## Sn2PdLaSi (I4mm, No. 107)
r²SCAN results
ΔHf: -0.6 eV per atom

## In3ZnSr2 (Cm, No. 8)
MACE-MPA-0 (machine-learned potential) results
mean atomic volume: 29 Å³ per atom

## Ti2TaSi3 (P2/m)
DFT-LDA results
theoretical energy band gap: 0.0 eV

## Ti2N2O (I4/mmm, No. 139)
GGA-PBEsol results
elastic stiffness constant C33: 256.3 GPa
elastic stiffness constant C44: 28.43 GPa
Poisson's ratio νH in the Hill approximation: 0.388